formula & space group & method & computed E$_{gap}$ [eV] \\
\hline
PbSi$_{3}$C$_{2}$Ge$_{2}$ & Cmm2, no. 35 & SCAN & 0.00 \\